DFT results

SevenNet-0 (machine-learned potential) run on Zr2WPdSi4 (Pm) (remark: doubtful: it relaxed to a cell whose proportions differ from the given one's by over 8%) finished: volume per atom = 16.1 Å3/atom
optPBE-vdW run on Mg₄Zn₃ (P6₃/m, #176), (0001)-oriented surface, d_slab = 6.9 Å (remark: doubtful: it includes the strain energy of another functional's geometry) finished: E_surf = 0.66 J m⁻²
rVV10 run on ordered Hf₀.₈Zr₀.₂S₁.₆Te₀.₄ (C2/m, #12), two-dimensional crystal, 1 ML finished: formation energy per atom = -1.41 eV atom⁻¹
r²SCAN run on BeZnSiGeAs₄ (C2, #5) finished: formation energy per atom = -0.25 eV atom⁻¹
GGA-PBEsol run on CaNi₄Si₆ (I4̄2m, #121), (001)-oriented surface, d_slab = 12.6 Å finished: E_surf = 1.30 J m⁻²
MS-PBEl run on Y₂PdAuAl₄ (Amm2, #38), Y_Pd[0] center, 32-atom cell, chemical potentials of the pure elements (remark: doubtful: it includes the strain energy of another functional's geometry) finished: defect formation enthalpy ΔHf = 4.58 eV
r2SCAN+rVV10 run on Pd4NiIn5 (P4/mmm), (110) surface, 9.0 Å film finished: E_surf = 1.15 J m⁻²
r2SCAN+rVV10 run on Hf₃Ta₂S₂Se₈ (Cm, #8), two-dimensional crystal, 2-layer finished: vacuum work function = 5.35 eV
SevenNet-0 (machine-learned potential) run on Pt₉CuSn₂ (P4/mmm, #123), Cu_Pt[0] center (site 3 of 4), 24-atom cell, chemical potentials of the pure elements finished: defect formation enthalpy ΔHf = 0.22 eV
SevenNet-l3i5 (machine-learned potential) run on Ti₄TaAl₅ (P4/mmm, #123) finished: formation energy per atom = -0.40 eV atom⁻¹
r²SCAN run on NiCu₂Zn₃ (P3̄m1, #164), Pt_Cu center (site 3 of 3), substituted fraction x = 1/12 (remark: doubtful) finished: ΔE_sub = -0.90 eV
BLYP run on fergusonite yttrium niobate, Ag_Y center, substituted fraction x = 1/8 (remark: doubtful: it includes the strain energy of another functional's geometry) finished: ΔE_sub = 12.04 eV
HSE06 run on Ta₅Nb₂Co₆ (R3̄m, #166), (101̄1)-oriented surface, d_slab = 8.4 Å finished: vacuum work function = 4.14 eV
TM run on YSc7 (Fm-3m), La substituting for Y, 1 in 4 (remark: doubtful: it includes the strain energy of another functional's geometry) finished: ΔE_sub = 0.08 eV
rVV10 run on CrGaSe₃ (P2₁/m, #11), two-dimensional crystal, 1 ML finished: valence band maximum below the vacuum level = 5.54 eV
WC run on indium(III) antimonide-IV (Cmcm, #63), Hf_In center (site 1 of 2), substituted fraction x = 1/12 (remark: doubtful: it includes the strain energy of another functional's geometry) finished: ΔE_sub = -0.06 eV
GGA-PBEsol run on hcp Ru (P63/mmc), Sb substituting for Ru, 1 in 36 finished: ΔE_sub = 0.93 eV
HSE12s run on ordered CaS₀.₈Se₀.₂ (C2/m, #12), (010)-oriented surface, d_slab = 4.0 Å finished: calculated minimum direct energy gap = 3.558 eV
r²SCAN run on Pd₂AuIn₂ (P4/mbm, #127), (100)-oriented surface, d_slab = 11.1 Å finished: mean NN distance = 2.748 Å, film thickness measured between the outermost atomic centers = 9.789 Å, closest atom–atom distance = 2.709 Å
PET-OMAD-S (machine-learned potential) run on Ca₂RhAl (R3m, #160), (112̄0)-oriented surface, d_slab = 6.3 Å finished: E_surf = 0.87 J m⁻²
rVV10 run on SnTeS₄ (Pmn2₁, #31), two-dimensional crystal, 2-layer finished: EA = 5.48 eV
GGA-PBEsol run on Ti₃Ga (Pm3̄n, #223), Ge_Ga center, substituted fraction x = 1/8 finished: ΔE_sub = -0.45 eV
vdW-DF3-opt1 run on Cu₂SiSe₃ (Cmc2₁, #36), (100)-oriented surface, d_slab = 5.7 Å finished: calculated minimum direct energy gap = 1.501 eV
HSE06 run on SrFeB (P4/nmm), (100) surface, 9.2 Å film (remark: doubtful) finished: vacuum work function = 2.83 eV
r²SCAN run on LaBS₃ (C2/m, #12), Si_B center, substituted fraction x = 1/8 finished: lattice constant a = 10.60 Å, unit cell dimension b = 8.378 Å, c lattice constant = 4.522 Å, ⟨dNN⟩ (dopant site, 4-fold coordination) = 2.104 Å, atomic volume change ΔΩ/Ω0 = 2.044 %
MS1 run on LaPtAs (P6₃/mmc, #194), V_As[0] center, 36-atom cell, chemical potentials of the pure elements (remark: doubtful: it includes the strain energy of another functional's geometry) finished: defect formation enthalpy ΔHf = 3.59 eV
r²SCAN run on ordered InAs₀.₄Sb₀.₆ (C2/m, #12) finished: N(E) within ~0.4 eV of EF = 0.475 states/eV per atom
r²SCAN run on Al2Si2S3O3 (P1) finished: volume per atom = 14.4 Å3/atom
HSE06 run on KLaSiS4 (P21), Sr substituting for K, 1 in 4 (remark: doubtful: it includes the strain energy of another functional's geometry) finished: ΔE_sub = 0.39 eV
RS-DDH run on MgCd₃Zn₂O₆ (Cm, #8), V_O[0] center (site 6 of 6), 24 atoms per supercell finished: calculated widest gap in the density of states around EF = 1.876 eV, calculated energy gap between occupied and unoccupied states = 1.876 eV
r2SCAN+rVV10 run on Fe2Pt (Pnma), neutral Pt vacancy, 24-atom cell, Fe-rich (remark: doubtful: it includes the strain energy of another functional's geometry) finished: defect formation enthalpy ΔHf = 2.18 eV
HISS+SOC run on Na₃Ba₃As₂Bi (P6̄2m, #189), (101̄0)-oriented surface, d_slab = 7.1 Å finished: calculated minimum direct energy gap = 0.436 eV